Computed values

- low-density a-InGaZnO4 (ρ = 5.24 g/cm³), Ga atom (bonded to 4 O; 3.97 Å from the defect) at an O vacancy (charge 0; the missing O was bonded to 2 In and 2 Zn; nearest metals In at 1.7 Å, Zn at 1.9 Å, In at 2.1 Å, Zn at 2.1 Å and Ga at 3.4 Å): r2SCAN (remark: such values missed their lab check; a learned potential made the glass) ⁷¹Ga QCC (C_Q) 15.8 MHz, ηQ 0.83